First-principles data

InGaZnO₄ (amorphous), In atom (bonded to 5 O and 1 H; to 6 O without the defect; 2.03 Å from the defect) at an O vacancy holding two H (charge 0; as two H on metals; the missing O was bonded to 2 In, 1 Ga and 1 Zn; nearest metals Ga at 2.1 Å, In at 2.2 Å, Zn at 2.3 Å, In at 2.5 Å and Zn at 3.2 Å) by r2SCAN meta-GGA (remark: not checked against measurements; a learned potential made the glass; with the core hole its sign may differ) => initial-state In 1s binding-energy shift (relative to its element's mean in the defect-free film) 0.20 eV, initial-state In 1s binding-energy shift (relative to the same atom without the defect) 0.28 eV
a free-standing (001) film of 10 cation layers cut from rutile (P42/mnm) TiO2, 2×2 cell, with 4 × (O replaced by NH) on each face per 84 Å² cell by r2SCAN+rVV10 (remark: not checked against measurements; sensitive to the arrangement of H; the k-mesh can miss a band edge) => ionisation energy (mean of both faces) 5.69 eV, electron affinity (mean of both faces) 3.38 eV, calculated band gap (counting any surface states) 2.31 eV
Mo thermal ALD on a substrate of Mo(110) (pulse sequence: Mo((CH₃)₃CN)2Cl₂, H₂O₂), doses: 10 Pa for 2 s then 100 Pa for 10 s, with 5 s purges by a mean-field microkinetic model on rev-vdW-DF2 (worse than guessing on published processes) (remark: this model missed its lab check; the model has no sink for the precursor's carbon, so any that stays limits growth; saturation is unsure, as dense layers rebuild the surface; no growth of Mo, with solid MoO2 favoured; that may be false, as this functional puts deposition too far uphill) => net Mo growth per cycle (200 °C) 0.00 atoms/nm², net Mo growth per cycle (300 °C) 0.00 atoms/nm², net Mo growth per cycle (400 °C) 0.00 atoms/nm²
2×1-reconstructed Si(100) with both atoms of each dimer terminated by one H apiece, butanethiol adsorbed, surface cell area 1.18 nm² by transition-state theory on ωB97M-V//r2SCAN+rVV10 (remark: not checked against measurements) => log10 of the rate constant of molecular desorption in s⁻¹ (150 °C) 12.3
beryllium-substituted bulk AlN in the graphite-like hexagonal phase (sheets held planar, 6.25% of cations substituted, compensated by removing 2.08% of the nitrogen), zero pressure, one Al₄₅Be₃N₄₇ SQS by r2SCAN meta-GGA (remark: not checked against measurements) => energy relative to the wurtzite phase 192.8 meV per formula unit
4H-silicon carbide (P6₃mc, hexagonal), interstitial oxygen neighboring interstitial oxygen (Oᵢ–Oᵢ), 4H polytype, charge +1, spin 1/2, about Cs symmetry, nucleus: Si with 2 O at 1.58 to 1.70 Å and 2 C at 1.78 Å, 2.61 Å from the atom with the most spin by HSE06 hybrid DFT (remark: this charge is never the stable one; the isotropic part lacks core polarization) => principal ²⁹Si hyperfine value (smallest in size) -13.1 MHz, principal ²⁹Si hyperfine value (middle in size) -14.3 MHz, principal ²⁹Si hyperfine value (largest in size) -29.4 MHz
protolysis reaction Rh(CH₂CHCH₂)₃(g) + (CH₃)₃CNH₂(g) → Rh((CH₃)₃CNH)(CH₂CHCH₂)₂(g) + CH₃CHCH₂(g) by PBE0-D3(BJ)//ωB97X-D3(BJ) (remark: the same calculation in ωB97M-V missed its lab check on activation energies; the saddle lies below the separated products) => activation enthalpy at 298 K (from separated reactants, singlet path) 74.3 kJ/mol
second intermediate in the aqueous cleavage of the Si-O bond of SiF3-OSiH3 (a cluster model of SiO2) by water (helped by HF), 3 further explicit waters, etchant at 1 mol/L, associative path; at this point: adduct by ωB97M-V/SMD//B3LYP-D4 => Si-O Wiberg bond order (bond to the leaving group) 0.65, intrinsic atomic orbital charge on the central Si 2.01 e, intrinsic atomic orbital charge on the leaving O -1.00 e
hydroxylated monoclinic HfO₂ (1̄11) facet with 2.3 terminal OH and 2.3 μ-OH groups per nm², Cl atom (in Cl3MoO; bonded to Mo, and to Hf of the surface; Cl-Mo 2.47 Å, Cl-surface Hf 2.70 Å; one of 2 alike) of the adsorbed product of the step O-H* + MoOCl4 → O-MoOCl3* + HCl, surface coverage 0.76 nm⁻² by HSE06 ΔSCF on r2SCAN+rVV10 geometries (remark: not checked against measurements; the product may have lower forms) => core-level Cl 2p3/2 binding-energy shift (relative to Cl bonded to Mo in gaseous MoOCl4) -1.81 eV
MgZn2-type ZrRe₂, at the r2SCAN equilibrium geometry by r2SCAN + Boltzmann transport with a constant mean free path (remark: not checked against measurements) => transverse orbital magnetoresistance Δρ/ρ (averaged over three axes, with field times mean free path at 100 T nm) 0.95 %, transverse orbital magnetoresistance Δρ/ρ (averaged over three axes, with field times mean free path at 1000 T nm) 33 %, longitudinal orbital magnetoresistance Δρ/ρ (averaged over three axes, with field times mean free path at 100 T nm) 0.31 %, longitudinal orbital magnetoresistance Δρ/ρ (averaged over three axes, with field times mean free path at 1000 T nm) 6.9 %
Si₀.₅Ge₀.₅(100) with OH on each dimer's Si and H on its Ge, on alternate sides of the row, with adsorbed BCl₃, molecular adsorbate, areal density 0.82 nm⁻² by RPBE-D3//r2SCAN+rVV10 (remark: not checked against measurements; one random arrangement of the alloy) => adsorption energy (negative if bound) -0.63 eV
indium zinc oxide (amorphous, 1 In per 3 Zn), Zn atom (bonded to 4 O; 3.52 Å from the defect) at an O vacancy holding one H (charge -1; as H on metal; the missing O was bonded to 1 In and 3 Zn; nearest metals Zn at 1.5 Å, Zn at 1.8 Å, In at 2.0 Å, Zn at 2.5 Å and Zn at 3.1 Å) by r2SCAN meta-GGA (remark: not checked against measurements; a learned potential made the glass; it may ionize in a larger cell; metals trap two of the electrons, and in HSE06 such forms are almost never as stable as charge +1; without the cell's charged background, about 0.2 eV higher per unit of positive charge; with the core hole its sign may differ) => initial-state Zn 1s binding-energy shift (relative to its element's mean in the defect-free film) 0.53 eV, initial-state Zn 1s binding-energy shift (relative to the same atom without the defect) 0.14 eV
bare Ru(0001), reaction RuCp2 → C10H9Ru* + H* (by C-H scission; RuCp2 = bis(cyclopentadienyl)ruthenium) at a full inhibitor layer of butanal (bound by butanal → C4H7O* + ½ H2; 3.8 per nm²), 1.57 nm² cell, gas at 10 Pa by transition-state theory on r2SCAN+rVV10 (remark: not checked against measurements; the inhibitors move aside, over an unknown barrier; with estimated vibrations) => Arrhenius activation energy of the reaction from the adsorbed state (250 °C) 1.63 eV, log10 of the prefactor of the reaction from the adsorbed state in s⁻¹ (250 °C) 12.1, log10 of the rate constant of the reaction from the adsorbed state in s⁻¹ (250 °C) -3.6, log10 of the reverse rate constant in s⁻¹ (250 °C) -0.3, log10 of the reaction probability per collision (250 °C) -14.1
β-gallia (C2/m, monoclinic), vacant gallium site neighboring nitrogen substituting for oxygen (Va_Ga–N_O), charge -1, spin 1/2, on the Ga site with 4 O at a mean 1.84 Å and the O site with 3 Ga at a mean 1.87 Å, about C1 symmetry, nucleus: O with 1 N at 1.34 Å and 1 Ga at 2.05 Å, 1.34 Å from the atom with the most spin by r2SCAN on HSE06 geometries (remark: this charge is never the stable one) => quadrupole coupling eQVzz/h of ¹⁷O -12.0 MHz, net spin on the atom (in its Voronoi cell) 0.244 electrons
antipolar orthorhombic (Pbca) Hf0.5Zr0.5O2 with Ga on 3.12% of the cation sites and Ta on 3.12% of the cation sites, stress-free, one quasi-random Hf15Zr15GaTaO64 cell by r2SCAN meta-GGA (remark: not checked against measurements) => energy relative to the polar Pca21 phase -7.3 meV per formula unit
perovskite-type SrHfO₃ with 1 Sr on the Hf sublattice and 1 vacancy on the O sublattice per 8 formula units, minimum-energy configuration among those sampled, fully optimized, P1 symmetry, a ≤ b ≤ c in pseudocubic notation, monodomain, clamped-cell response at 0 K by r2SCAN+rVV10 with PBEsol's Born charges and ε∞ (remark: this method missed its lab check) => mean static permittivity 27.5, static permittivity along a 26.6, static permittivity along b 28.6, static permittivity along c 27.3